{"formula": "Hf5TiCuTe2", "sg": "Amm2", "xc": "PET-OMAD-S (machine-learned potential)", "G_VRH [GPa]": 55.74, "polycrystalline Young's modulus (Hill) [GPa]": 145.2, "highest Gamma-point phonon wavenumber of the calculated cell [cm⁻¹]": 235.2, "ΔE_mix vs. P-62m Hf6CuTe2 and P-62m Ti6CuTe2 [meV atom⁻¹]": 21.95, "Voigt-Reuss-Hill Poisson ratio ν_VRH": 0.302, "polycrystalline longitudinal sound velocity [km s⁻¹]": 4.093}
{"formula": "La2FeAlO6", "sg": "R-3", "case": "neutral antisite La on the Fe sublattice (LaFe), 40-atom cell", "xc": "PBEsol+DMFT", "remark": "not the ground state", "maximum long-time d-shell magnetic moment in the paramagnetic phase [μ_B]": 4.672, "largest equal-time local magnetic moment of any d shell [μ_B]": 4.702}
{"formula": "Ta3NbMo4", "sg": "Im-3m", "xc": "r²SCAN", "density [g cm⁻³]": 12.72, "average distance from each atom to its closest neighbor [Å]": 2.785, "unit cell dimension a [Å]": 6.432, "average distance between Mo and its 8 nearest neighbours [Å]": 2.785, "average distance between Nb and its 8 nearest neighbours [Å]": 2.785}
{"formula": "zinc-blende InP", "sg": "F-43m", "xc": "r2SCAN+SOC", "remark": "doubtful: it includes the strain energy of another functional's geometry", "E_form [eV per atom]": -0.4, "measured": "formation enthalpy -88.7 kJ/mol (298 K)"}
{"formula": "La6RhSn2", "sg": "P-62m", "case": "(10-10) surface, 14.7 Å film", "xc": "r²SCAN", "WF [eV]": 2.5}
{"formula": "VWTaC3", "sg": "P3m1", "case": "(11-20) facet, 9.2 Å film", "xc": "HISS+SOC", "density of states N(E) averaged over approximately EF ± 0.2 eV [states/eV per atom]": 0.202}
{"formula": "CoIn6", "sg": "P4/mmm", "xc": "HSE06", "density of states N(E) averaged over approximately EF ± 0.4 eV [states/eV per atom]": 0.502}
{"formula": "Ir3CuAl4", "sg": "P4/mmm", "case": "neutral Ir vacancy defect (VIr) (site 2 of 2), 32-atom cell", "xc": "SOGGA", "density of states N(E) averaged over approximately EF ± 0.4 eV [states/eV per atom]": 0.236}